Computed values

compound  symmetry  system  theory  remark  result
Rb3OI  Pm-3m  -  PET-MAD-S 1.6 (machine-learned potential)  -  volume 34.6 Å³ per atom
Al3Co4Ge  P4/mmm  -2% biaxial strain parallel to (001)  r²SCAN  -  density of states within about 0.2 eV of the Fermi level 0.293 states/eV per atom; spin polarisation near the Fermi level 51.55 %; largest spin moment on one atom 0.764 μB; energy relative to the unstrained cell 8.767 meV/atom; mean in-plane stress, positive in tension -6.250 GPa
MgSrZn  P4/nmm  -  DFT-LDA  -  density of states within about 0.2 eV of the Fermi level 0.650 states/eV per atom
TiHfS4  P-6m2  -  rVV10  -  density of states within about 0.2 eV of the Fermi level 0.402 states/eV per atom
NbZn2Ga  P4/mmm  -2.25% uniaxial strain along [100], other dimensions held  r²SCAN  -  mean distance to the nearest neighbour 2.712 Å; shortest distance from Ga to its first shell of neighbours 2.712 Å; longest distance from Ga to its first shell of neighbours 2.779 Å
SrMgS2O8  P-3m1  -  LMBJ  doubtful  mean electron effective mass 1.11 electron masses
NaLi3B2F10  C2/m  +1% biaxial strain in the (001) plane  PET-OMat-S (machine-learned potential)  -  lowest optical phonon at the zone centre (negative if imaginary) -93.59 cm⁻¹
PbBi2SnO6  R3  -  r²SCAN  doubtful  mean electron effective mass 0.87 electron masses
Ge4PdPt3Ti4  P-43m  -  GGA-PBEsol  -  formation energy -0.84 eV per atom
Cs2SrCaI2Br4  I4/mmm  on the lattice of Cs2SrMnI2Br4  MACE-MPA-0 (machine-learned potential)  -  lowest optical phonon at the zone centre (negative if imaginary) -40.91 cm⁻¹
Sc2SeTe2  R-3m  -  HSE  -  calculated band gap 0.86 eV
WFe2Ni  I4/mmm  -  OFR2  -  calculated band gap 0.00 eV